DFT results

Task: estimate the r2SCAN+rVV10 result for a free-standing (100) film of 7 cation layers cut from polar orthorhombic (Pca21) Hf0.5Zr0.5O2 (polar axis c, Hf and Zr in alternate planes, bare) (remark: not checked against measurements; the k-mesh can miss a band edge).
Answer: electron affinity from the bulk CBM at the positive polar surface 3.29 eV and χ (bulk CBM, P⁻ surface) 3.54 eV

Q: What does one-shot HSE06 on r2SCAN+rVV10 orbitals and geometries give for a vacuum-separated ZrO2 (110) slab containing 6 cation planes and constructed from the tetragonal structure (space group P42/nmc) (indexed on a 3.6 × 3.6 × 5.2 Å cell, with 2 HCl taken up on each face per 26 Å² cell) (remark: not checked against measurements; it may have no barrier to the lower form; sensitive to the arrangement of H; only metastable; the k-mesh can miss a band edge)?
A: The bulk-referenced electron affinity (average of the two surfaces) is 3.90 eV.

Task: estimate the r2SCAN+rVV10 result for a freestanding HfO2 membrane with (011) faces and 16 cation layers, derived from the monoclinic P21/c polymorph (bare) (remark: not checked against measurements; the k-mesh can miss a band edge).
Answer: bulk-referenced electron affinity (average of the two surfaces) 1.80 eV

Q: What does one-shot HSE06 on r2SCAN+rVV10 orbitals and geometries give for an unsupported ultrathin film of rutile-phase TiO2 (P42/mnm) consisting of 4 cation planes parallel to (101) (bare) (remark: not checked against measurements; one-shot gaps come out too wide in this compound; the k-mesh can miss a band edge)?
A: The mean electron affinity of the two faces is 3.59 eV and the computed E_gap (counting any surface states) is 4.14 eV.